First-principles data

RbLiHfF$_{6}$ (No. 216)
functional: DFT (r2SCAN)
formation energy: -3.7 eV per atom